Simulation summary

Compound & Case & Functional & Remark & Defect formation energy at the boundary minus that of the same defect in bulk Al$_{3}$Sc [eV] \\
\hline
diffusion of the interstitial N along the coincidence interface of Al3Sc(111) with N-terminated wurtzite AlN(000-1) & near-coincidence 4:13 cell, rotated through 13.9°, AlN layer under 3.2% and 3.2% in-plane strain & r2SCAN & this method missed its lab check; an idealized interface & -1.56 \\